- tetragonal Hf2Ti2MoIr3 (I-4m2), (001) plane strained biaxially by +1%: GGA-PBEsol strain energy per atom 3.625 meV per atom, average in-plane normal stress (+ tensile, − compressive) 3.831 GPa
- rhombohedral CdBi2S4 (R-3m), under uniaxial strain of +1.5% in the [1-100] direction, other dimensions fixed: MACE-MPA-0+D3(BJ) (machine-learned potential) strain energy per atom 1.427 meV per atom, stress along the uniaxial loading direction (positive for tension) 1.239 GPa
- tetragonal Hf2Ge (I4/mcm), -1.5% [110] uniaxial strain: HSE strain energy per atom 2.993 meV per atom, stress along the uniaxial loading direction (positive for tension) -3.147 GPa
- Fe3Si (Fm-3m), -1.5% uniaxial strain along [111]: HSE (remark: doubtful) strain energy per atom -43.98 meV per atom, stress along the uniaxial loading direction (positive for tension) 4.340 GPa
- triclinic Fe3AlInSi3 (P-1), (001) plane strained biaxially by -2%: GGA-PBEsol (remark: doubtful: two programs disagree under PBEsol) strain energy per atom 11.71 meV per atom
- MoPt2-type VNi2, (001) plane strained biaxially by +2.4%: PET-OMAD-S (machine-learned potential) strain energy per atom 15.49 meV per atom, average in-plane normal stress (+ tensile, − compressive) 9.038 GPa
- Cd3SSe2 (P3m1), +3.6% uniaxial strain along [0001]: Stillinger-Weber (force field) strain energy per atom 10.02 meV per atom, stress along the uniaxial loading direction (positive for tension) 3.340 GPa
- orthorhombic perovskite KNbO3, under +1.5% shear between [001] and [100]: r²SCAN strain energy per atom 0.660 meV per atom, stress in shear 1.231 GPa
- hexagonal HgP2 (P63/mmc), (0001) plane strained biaxially by +2%: rev-vdW-DF2 strain energy per atom 6.676 meV per atom, average in-plane normal stress (+ tensile, − compressive) 2.240 GPa
- rhombohedral InGa3BP5 (R3m), (11-20) plane strained biaxially by -1.5%: GFN1-xTB (tight binding) strain energy per atom 4.348 meV per atom, average in-plane normal stress (+ tensile, − compressive) -2.254 GPa
- monoclinic Ta2O5 (C2/m), -1.2% [100] uniaxial strain: GGA-PBEsol strain energy per atom 0.461 meV per atom, stress along the uniaxial loading direction (positive for tension) -0.378 GPa
- trigonal InGa7Se7S (P3m1), (0001) plane strained biaxially by +2%: PET-OMAD-S+D3(BJ) (machine-learned potential) strain energy per atom 6.251 meV per atom, average in-plane normal stress (+ tensile, − compressive) 2.098 GPa